We ran HSE06 hybrid DFT on P-4m2 InGaP2(112) [zincblende (110)] on Fd-3m Ge(110), fit 2 (remark: not checked against measurements) and found that its valence offset (film less substrate) is -0.89 eV and its conduction offset (film less substrate) is 0.20 eV.
When an orthorhombic LaInO$_3$(100)/orthorhombic HfGeTe$_4$(010) junction is calculated with r2SCAN+rVV10 with HSE06 band edges, the valence offset (film less substrate) is -2.28 eV and the conduction offset (film less substrate) is 1.42 eV.
We ran r2SCAN+rVV10 with HSE06 band edges on an orthorhombic YAlO$_3$(100)/cubic Lu$_2$O$_3$(110) junction and found that its valence offset (film less substrate) is -0.74 eV and its conduction offset (film less substrate) is 0.90 eV.
We ran r2SCAN+rVV10 with HSE06 band edges on I4/mmm Sr2TiO4(001) on I4/m Ba2CaWO6(110) and found that its valence offset (film less substrate) is 0.44 eV and its conduction offset (film less substrate) is -0.27 eV.
When a tetragonal Cu$_2$HgSiTe$_4$(001)/orthorhombic CaNb$_2$O$_4$(100) junction is calculated with r2SCAN+rVV10 with HSE06 band edges, the valence offset (film less substrate) is -0.08 eV and the conduction offset (film less substrate) is -1.48 eV.
We ran r2SCAN+rVV10 with HSE06 band edges on an orthorhombic Mg$_2$SiO$_4$(100)/cubic MgAl$_2$O$_4$(111) junction and found that its valence offset (film less substrate) is -1.27 eV and its conduction offset (film less substrate) is -1.76 eV.
We ran r2SCAN+rVV10 with HSE06 band edges on a PbFCl-type LaSF(001)/tetragonal Sr$_3$Ti$_2$O$_7$(001) junction and found that its valence offset (film less substrate) is -0.75 eV and its conduction offset (film less substrate) is -1.85 eV.
We ran r2SCAN+rVV10 with HSE06 band edges on an orthorhombic GeAsSe(001)/tetragonal WO$_3$(001) junction and found that its valence offset (film less substrate) is 1.77 eV and its conduction offset (film less substrate) is 2.38 eV.
We ran r2SCAN+rVV10 with HSE06 band edges on R-3m CsICl2(11-20) on Cmce KO(110) and found that its valence offset (film less substrate) is -1.76 eV and its conduction offset (film less substrate) is -2.79 eV.
When I-42d ZnSnP2(100) on F-43m ZnSe(100), fit 2 is calculated with r2SCAN+rVV10 with dielectric-dependent hybrid r2SCAN band edges (remark: not checked against measurements), the valence offset (film less substrate) is 0.45 eV and the conduction offset (film less substrate) is -0.52 eV.
We ran r2SCAN+rVV10 with HSE06 band edges on a tetragonal SnO(001)/cubic InP(100) junction and found that its valence offset (film less substrate) is 0.71 eV and its conduction offset (film less substrate) is -0.43 eV.
When R-3m KLuS2(10-14) on Pbcm PbO(100) is calculated with r2SCAN+rVV10 with HSE06 band edges, the valence offset (film less substrate) is -0.03 eV and the conduction offset (film less substrate) is 0.35 eV.